DFT results

Compound & System & Method & Remark & Desorption energy of the etch product [eV] \\
\hline
bare β-Ga2O3(010) & reaction GaCl3(CO)2* + 3 H* (on O) → Ga vacancy holding 3 H + GaCl3(CO)2(g) at a top Ga atom (originally bonded to 3 O), 1.37 nm² cell & HSE06-D3(BJ)//r2SCAN+rVV10 & not checked against measurements; a state may be metastable; the surface is metastable, as it has a lower form & 2.91 \\
MgCl2(10-14) & reaction Mg* + 2 Cl* → Mg vacancy + MgCl2(g) at a top Mg atom (originally bonded to 5 Cl), 1.56 nm² cell & rev-vdW-DF2//r2SCAN+rVV10 & not checked against measurements & 3.07 \\
AlF3 (amorphous) & reaction Al(hfac)3* → Al vacancy + Al(hfac)3(g) at a top Al atom (originally bonded to 5 F), in-plane supercell area: 1.39 nm2 & rev-vdW-DF2//r2SCAN+rVV10 & not checked against measurements; a state may be metastable; crowded by its periodic images; one site of one small amorphous model & 2.13 \\
(10-10) LaCl3 surface & reaction La(CO)* + 3 Cl* → La vacancy + LaCl3(CO)(g) at a top La atom (originally bonded to 8 Cl), in-plane supercell area: 1.96 nm2 & ωB97M-V//r2SCAN+rVV10 & not checked against measurements & 5.46 \\
ScF3(100) at its fivefold site & reaction Sc(OCH3)2* + F* → Sc vacancy + ScF(OCH3)2(g) at a top Sc atom (originally bonded to 5 F), in-plane supercell area: 1.62 nm2 & r2SCAN+rVV10 & not checked against measurements; the vacancy's form may be peculiar to r2SCAN+rVV10 & 5.59 \\
ZrF4(100) in the β phase & reaction Zr(OCH3)2* + 2 F* → Zr vacancy + ZrF2(OCH3)2(g) at a top Zr atom (originally bonded to 6 F), in-plane supercell area: 1.54 nm2 & HSE06-D3(BJ)//r2SCAN+rVV10 & not checked against measurements; a state may be metastable & 3.66 \\
AlOF (amorphous) & reaction Al(C2H5)2* + F* → Al vacancy + AlF(C2H5)2(g) at a top Al atom (originally bonded to 4 F and 2 O), rebuilt surface structure, A_cell = 1.39 nm² & ωB97M-V//r2SCAN+rVV10 & not checked against measurements; a state may be metastable; one site of one small amorphous model & 4.23 \\
GaF3(01-12) (6-fold coordinated site) & reaction Ga* + 3 F* → Ga vacancy + GaF3(g) at a top Ga atom (originally bonded to 6 F), in-plane supercell area: 2.01 nm2 & RPBE//r2SCAN+rVV10 & not checked against measurements & 2.06 \\
clean (-111)-oriented slab of monoclinic ZrO2 & reaction Zr(acac)4* + 4 H* (on O) → Zr vacancy holding 4 H + Zr(acac)4(g) at a top Zr atom (originally bonded to 6 O), in-plane supercell area: 1.33 nm2 & HSE06-D3(BJ)//r2SCAN+rVV10 & not checked against measurements; a state may be metastable; crowded by its periodic images & 4.36 \\
NiCl2(10-14) & reaction Ni(tfac)2* → Ni vacancy + Ni(tfac)2(g) (tfac = trifluoroacetylacetonate) at a top Ni atom (originally bonded to 5 Cl), 1.44 nm² cell & ωB97M-V//r2SCAN+rVV10 & not checked against measurements; another spin state is close in energy & 2.70 \\
(100) AgCl surface & reaction Ag* + Cl* → Ag vacancy + AgCl(g) at a top Ag atom (originally bonded to 4 Cl), in-plane supercell area: 1.81 nm2 & RPBE//r2SCAN+rVV10 & not checked against measurements; the whole slab distorted, so it may not be the real surface & 0.99 \\
(10-14) MnCl2 surface & reaction Mn(CH3)* + Cl* → Mn vacancy + MnCl(CH3)(g) at a top Mn atom (originally bonded to 5 Cl), in-plane supercell area: 1.58 nm2 & ωB97M-V//r2SCAN+rVV10 & not checked against measurements & 2.48 \\
fluorinated monoclinic HfO2(-111), with 18.3 F per nm² & reaction Hf(CH3COO)* + 3 F* → Hf vacancy + HfF3(CH3COO)(g) at a top Hf atom (originally bonded to already come out onto the surface, 6.3 Å from its site, and has 6 F), in a rebuilt form of the surface, 1.31 nm² cell & r2SCAN+rVV10 & not checked against measurements; a state may be metastable; the surface has many rebuilt forms, and lower ones may exist; the surface is metastable, as it has a lower form & 3.22 \\
(0001) LaF3 surface & reaction LaH2* + F* → La vacancy + LaH2F(g) at a top La atom (originally bonded to 9 F), in-plane supercell area: 1.33 nm2 & ωB97M-V//r2SCAN+rVV10 & not checked against measurements & 6.72 \\
amorphous Al2O3 with 7.2 F per nm² & reaction AlI3* → Al vacancy + AlI3(g) at a top Al atom (originally bonded to 2 O and 2 F), 1.11 nm² cell & rev-vdW-DF2//r2SCAN+rVV10 & not checked against measurements; a state may be metastable; one patch of a glass that a learned potential made; the surface is metastable, as it has a lower form & 1.64 \\
HfF4 (amorphous) & reaction HfI4* → Hf vacancy + HfI4(g) at a top Hf atom (originally bonded to 6 F), in-plane supercell area: 1.39 nm2 & r2SCAN+rVV10 & not checked against measurements; a state may be metastable; one site of one small amorphous model & 1.76 \\
(10-14) CoCl2 surface & reaction Co(NMe3)* + 2 Cl* → Co vacancy + CoCl2(NMe3)(g) at a top Co atom (originally bonded to 5 Cl), in-plane supercell area: 1.49 nm2 & r2SCAN+rVV10 & not checked against measurements & 2.59 \\
(001) CuCl2 surface & reaction CuBr* + Cl* → Cu vacancy + CuClBr(g) at a top Cu atom (originally bonded to 4 Cl), in-plane supercell area: 1.67 nm2 & HSE06-D3(BJ)//r2SCAN+rVV10 & not checked against measurements; a lower magnetic state may exist; its electronic state is in doubt & 3.68 \\
ZrF4(-111) in the β phase & reaction Zr(HCOO)2* + 2 F* → Zr vacancy + ZrF2(HCOO)2(g) at a top Zr atom (originally bonded to 6 F), in-plane supercell area: 1.80 nm2 & HSE06-D3(BJ)//r2SCAN+rVV10 & not checked against measurements & 2.64 \\
SrF2(111) & reaction Sr* + 2 F* → Sr vacancy + SrF2(g) at a top Sr atom (originally bonded to 7 F), 1.29 nm² cell & rev-vdW-DF2//r2SCAN+rVV10 & not checked against measurements & 6.22 \\
SnF4(001) & reaction Sn(hfac)4* → Sn vacancy + Sn(hfac)4(g) at a top Sn atom (originally bonded to 6 F), 1.65 nm² cell & rev-vdW-DF2//r2SCAN+rVV10 & not checked against measurements; a state may be metastable & 0.92 \\
fluorinated bixbyite In2O3(111), with 3.4 F per nm² & reaction In* + 3 F* → In vacancy + InF3(g) at a top In atom (originally bonded to 3 O and 3 F), 1.78 nm² cell & rev-vdW-DF2//r2SCAN+rVV10 & not checked against measurements & 5.54 \\
β-PbF2(111) & reaction Pb(OCH3)* + F* → Pb vacancy + PbF(OCH3)(g) at a top Pb atom (originally bonded to 7 F), 1.35 nm² cell & RPBE//r2SCAN+rVV10 & not checked against measurements; the vacancy's form may be peculiar to r2SCAN+rVV10 & 1.52 \\
(110) NiF2 surface & reaction Ni(acac)2* → Ni vacancy + Ni(acac)2(g) at a top Ni atom (originally bonded to 5 F), in-plane supercell area: 1.20 nm2 & HSE06-D3(BJ)//r2SCAN+rVV10 & not checked against measurements; another spin state is close in energy; crowded by its periodic images & 3.64 \\
unmodified (10-10) surface of B4-type (wurtzite) ZnO & reaction Zn(dmae)2* + 2 H* (on O) → Zn vacancy holding 2 H + Zn(dmae)2(g) (dmae = 2-dimethylaminoethoxide) at a top Zn atom (originally bonded to 3 O), in-plane supercell area: 1.34 nm2 & HSE06-D3(BJ)//r2SCAN+rVV10 & not checked against measurements; crowded by its periodic images & 4.65 \\
(111) CaF2 surface & reaction Ca(NH3)* + 2 F* → Ca vacancy + CaF2(NH3)(g) at a top Ca atom (originally bonded to 7 F), in-plane supercell area: 1.52 nm2 & HSE06-D3(BJ)//r2SCAN+rVV10 & not checked against measurements & 6.13 \\
δ-ZnCl2(100) & reaction Zn(NMe3)2* + 2 Cl* → Zn vacancy + ZnCl2(NMe3)2(g) at a top Zn atom (originally bonded to 4 Cl), 1.82 nm² cell & HSE06-D3(BJ)//r2SCAN+rVV10 & not checked against measurements; a state may be metastable; includes a rearrangement of the surface & 1.64 \\
Co(0001) with an adatom & reaction Co(CO)4* → Co(CO)4(g) at the added Co atom (originally bonded to 3 Co), 1.31 nm² cell & rev-vdW-DF2//r2SCAN+rVV10 & not checked against measurements; a state may be metastable & 3.28 \\
Cu(111) slab with an adatom & reaction Cu(HCOO)* → Cu(HCOO)(g) at the added Cu atom (originally bonded to 3 Cu), in-plane supercell area: 1.37 nm2 & rev-vdW-DF2//r2SCAN+rVV10 & not checked against measurements & 2.84 \\
BaF2(111) & reaction Ba(CH3)* + F* → Ba vacancy + BaF(CH3)(g) at a top Ba atom (originally bonded to 7 F), 1.48 nm² cell & RPBE//r2SCAN+rVV10 & not checked against measurements & 3.88 \\
(01-12) InF3 surface & reaction In(acac)2* + F* → In vacancy + InF(acac)2(g) at a top In atom (originally bonded to 6 F), in-plane supercell area: 1.17 nm2 & RPBE//r2SCAN+rVV10 & not checked against measurements; a state may be metastable; crowded by its periodic images & 1.05 \\